We ran HSE06 on the point defect Clᵢ in GaAs (lowest-energy state along the hop path) (remark: the same calculation in r2SCAN missed its lab check) and found that its diagonal component of the isotropic elastic dipole tensor, P11 = P22 = P33 (charge state -1, EF at VBM, positive for lattice expansion) is 11.5 eV.